Computed values

* ZnIr2Y3 in No. 123, with the lattice vectors of Y3Ir2Au: r²SCAN intraband plasma frequency ω_p (isotropic average) 4.237 eV, ω_p (basal plane) 4.544 eV, intraband plasma energy for polarisation parallel to the c axis 3.543 eV, ρ_0λ averaged over transport directions 15.09 10⁻¹⁶ Ω m², basal-plane resistivity scaling figure of merit (ρ_0λ) 13.14 10⁻¹⁶ Ω m², c-axis resistivity–mean free path product 21.46 10⁻¹⁶ Ω m²
* Ti2IrNi3 in R-3m: r²SCAN (remark: doubtful) intraband plasma frequency ω_p (isotropic average) 3.095 eV, ω_p (basal plane) 3.016 eV, intraband plasma energy for polarisation parallel to the c axis 3.247 eV
* SnRhScMg in No. 216: GGA-PBEsol intraband plasma frequency ω_p (isotropic average) 5.396 eV, ρ_0λ averaged over transport directions 10.61 10⁻¹⁶ Ω m², ν_VRH 0.410
* AgAu3Hf2 in No. 99: GGA-PBEsol intraband plasma frequency ω_p (isotropic average) 2.468 eV, ω_p (basal plane) 2.623 eV, intraband plasma energy for polarisation parallel to the c axis 2.124 eV, ρ_0λ averaged over transport directions 28.25 10⁻¹⁶ Ω m², basal-plane resistivity scaling figure of merit (ρ_0λ) 23.88 10⁻¹⁶ Ω m², c-axis resistivity–mean free path product 44.54 10⁻¹⁶ Ω m²
* SnAgSr in No. 194: GGA-PBEsol intraband plasma frequency ω_p (isotropic average) 4.392 eV, ω_p (basal plane) 3.598 eV, intraband plasma energy for polarisation parallel to the c axis 5.655 eV, ρ_0λ averaged over transport directions 15.62 10⁻¹⁶ Ω m², basal-plane resistivity scaling figure of merit (ρ_0λ) 23.67 10⁻¹⁶ Ω m², c-axis resistivity–mean free path product 9.293 10⁻¹⁶ Ω m²
* ZnIr2Zr in No. 225, with the lattice vectors of ZrCu2Zn: r²SCAN (remark: doubtful: two programs disagree under PBEsol) intraband plasma frequency ω_p (isotropic average) 2.045 eV
* V3CN2 in Immm: r²SCAN (remark: doubtful) intraband plasma frequency ω_p (isotropic average) 5.814 eV, ρ_0λ averaged over transport directions 6.110 10⁻¹⁶ Ω m²
* L12 MgPt3: GGA-PBEsol intraband plasma frequency ω_p (isotropic average) 6.542 eV, ρ_0λ averaged over transport directions 6.713 10⁻¹⁶ Ω m²
* Sn2Ca in No. 227: r²SCAN intraband plasma frequency ω_p (isotropic average) 4.274 eV, ρ_0λ averaged over transport directions 27.30 10⁻¹⁶ Ω m²
* Co2AgTa in No. 123: r²SCAN (remark: doubtful: two programs disagree under PBEsol) intraband plasma frequency ω_p (isotropic average) 2.196 eV, ω_p (basal plane) 2.157 eV
* Ta3TiSi2 in No. 42: GGA-PBEsol (remark: doubtful) intraband plasma frequency ω_p (isotropic average) 3.772 eV
* CuSn2 in Fm-3m: r²SCAN intraband plasma frequency ω_p (isotropic average) 8.814 eV, ρ_0λ averaged over transport directions 8.588 10⁻¹⁶ Ω m²
* PtTiGe in No. 194: r²SCAN intraband plasma frequency ω_p (isotropic average) 4.967 eV, ω_p (basal plane) 3.431 eV, intraband plasma energy for polarisation parallel to the c axis 7.104 eV, ρ_0λ averaged over transport directions 9.008 10⁻¹⁶ Ω m², basal-plane resistivity scaling figure of merit (ρ_0λ) 24.34 10⁻¹⁶ Ω m², c-axis resistivity–mean free path product 3.986 10⁻¹⁶ Ω m²
* Zn5Si in No. 189, with the lattice vectors of Cu5Si: GGA-PBEsol intraband plasma frequency ω_p (isotropic average) 9.767 eV, ω_p (basal plane) 9.464 eV, intraband plasma energy for polarisation parallel to the c axis 10.35 eV, ρ_0λ averaged over transport directions 6.374 10⁻¹⁶ Ω m², basal-plane resistivity scaling figure of merit (ρ_0λ) 6.676 10⁻¹⁶ Ω m², c-axis resistivity–mean free path product 5.846 10⁻¹⁶ Ω m²
* Zn2LiRu in No. 225: GGA-PBEsol intraband plasma frequency ω_p (isotropic average) 5.311 eV, ρ_0λ averaged over transport directions 10.35 10⁻¹⁶ Ω m², ν_VRH 0.345
* Y2MoNbSi2 in P-4m2: GGA-PBEsol (remark: doubtful: the cells may be in different spin or electronic states, so their differences needn't come from the stated change) intraband plasma frequency ω_p (isotropic average) 3.596 eV, ω_p (basal plane) 3.772 eV, intraband plasma energy for polarisation parallel to the c axis 3.216 eV, ρ_0λ averaged over transport directions 15.62 10⁻¹⁶ Ω m², basal-plane resistivity scaling figure of merit (ρ_0λ) 14.27 10⁻¹⁶ Ω m², c-axis resistivity–mean free path product 19.24 10⁻¹⁶ Ω m²
* SnIn3 in No. 221: GGA-PBEsol intraband plasma frequency ω_p (isotropic average) 10.00 eV, ρ_0λ averaged over transport directions 7.125 10⁻¹⁶ Ω m²
* MgBa3O in No. 221: GGA-PBEsol intraband plasma frequency ω_p (isotropic average) 3.365 eV, ρ_0λ averaged over transport directions 18.40 10⁻¹⁶ Ω m², ν_VRH 0.310, longitudinal acoustic velocity (polycrystalline average) 3.217 km s⁻¹, transverse elastic wave velocity in the polycrystal 1.689 km s⁻¹, Debye temperature from elastic wave velocities 174.9 K
* RuTi2 in No. 63: r²SCAN (remark: doubtful) intraband plasma frequency ω_p (isotropic average) 3.974 eV
* ZrCuGe in No. 139, with the lattice vectors of CuTiGe: r²SCAN (remark: doubtful) intraband plasma frequency ω_p (isotropic average) 4.454 eV, ω_p (basal plane) 4.590 eV, intraband plasma energy for polarisation parallel to the c axis 4.171 eV, c-axis resistivity–mean free path product 18.84 10⁻¹⁶ Ω m²
* YIn2Al in P4/mmm: r²SCAN intraband plasma frequency ω_p (isotropic average) 6.318 eV, ω_p (basal plane) 6.466 eV, intraband plasma energy for polarisation parallel to the c axis 6.009 eV, ρ_0λ averaged over transport directions 11.73 10⁻¹⁶ Ω m², basal-plane resistivity scaling figure of merit (ρ_0λ) 11.12 10⁻¹⁶ Ω m², c-axis resistivity–mean free path product 13.16 10⁻¹⁶ Ω m²
* Al2Ti in No. 63, with the lattice vectors of MoAl2: r²SCAN (remark: doubtful) intraband plasma frequency ω_p (isotropic average) 4.092 eV, ρ_0λ averaged over transport directions 13.29 10⁻¹⁶ Ω m²
* Au3Sc2Ca in No. 123, with the lattice vectors of CaY2Au3: r²SCAN (remark: doubtful: a control may not isolate what it is meant to, or may not be quite as described) intraband plasma frequency ω_p (isotropic average) 4.544 eV, intraband plasma energy for polarisation parallel to the c axis 2.999 eV, ρ_0λ averaged over transport directions 13.51 10⁻¹⁶ Ω m², c-axis resistivity–mean free path product 23.10 10⁻¹⁶ Ω m²
* Al3Si in Pm-3m, on the lattice of Al3Ge: r²SCAN+D3(BJ) intraband plasma frequency ω_p (isotropic average) 12.05 eV, ρ_0λ averaged over transport directions 5.176 10⁻¹⁶ Ω m²
* Cu4CdCa in No. 216: GGA-PBEsol intraband plasma frequency ω_p (isotropic average) 5.482 eV, ρ_0λ averaged over transport directions 9.739 10⁻¹⁶ Ω m², ν_VRH 0.323, longitudinal acoustic velocity (polycrystalline average) 4.485 km s⁻¹, transverse elastic wave velocity in the polycrystal 2.293 km s⁻¹, Debye temperature from elastic wave velocities 309.9 K
* PdTiTe4 in No. 164: GGA-PBEsol (remark: doubtful) intraband plasma frequency ω_p (isotropic average) 2.721 eV, ω_p (basal plane) 3.067 eV, intraband plasma energy for polarisation parallel to the c axis 1.845 eV
* CaBaSb2N2 in No. 115: r²SCAN intraband plasma frequency ω_p (isotropic average) 3.793 eV, ω_p (basal plane) 4.502 eV, ρ_0λ averaged over transport directions 20.05 10⁻¹⁶ Ω m², basal-plane resistivity scaling figure of merit (ρ_0λ) 14.44 10⁻¹⁶ Ω m²
* MgAgSn in P63/mmc: GGA-PBEsol intraband plasma frequency ω_p (isotropic average) 7.021 eV, ω_p (basal plane) 6.386 eV, intraband plasma energy for polarisation parallel to the c axis 8.145 eV, ρ_0λ averaged over transport directions 10.40 10⁻¹⁶ Ω m², basal-plane resistivity scaling figure of merit (ρ_0λ) 11.86 10⁻¹⁶ Ω m², c-axis resistivity–mean free path product 8.342 10⁻¹⁶ Ω m²
* HfNiSi4 in R-3m, on the lattice of TiNiSi4: GGA-PBEsol intraband plasma frequency ω_p (isotropic average) 3.404 eV, ρ_0λ averaged over transport directions 22.96 10⁻¹⁶ Ω m², basal-plane resistivity scaling figure of merit (ρ_0λ) 26.93 10⁻¹⁶ Ω m²
* Al2AgNiRu in No. 107, (001)-plane biaxial strain: +1.5%: r²SCAN intraband plasma frequency ω_p (isotropic average) 4.894 eV, ω_p (basal plane) 5.104 eV, intraband plasma energy for polarisation parallel to the c axis 4.443 eV, ρ_0λ averaged over transport directions 12.64 10⁻¹⁶ Ω m², basal-plane resistivity scaling figure of merit (ρ_0λ) 11.35 10⁻¹⁶ Ω m², c-axis resistivity–mean free path product 16.37 10⁻¹⁶ Ω m²
* L12 NiAu3: SOGGA intraband plasma frequency ω_p (isotropic average) 6.009 eV, ρ_0λ averaged over transport directions 9.146 10⁻¹⁶ Ω m²
* Cu4PtAl in No. 216: GGA-PBEsol intraband plasma frequency ω_p (isotropic average) 5.164 eV, ρ_0λ averaged over transport directions 11.68 10⁻¹⁶ Ω m², ν_VRH 0.380, longitudinal acoustic velocity (polycrystalline average) 4.757 km s⁻¹, transverse elastic wave velocity in the polycrystal 2.091 km s⁻¹, Debye temperature from elastic wave velocities 303.0 K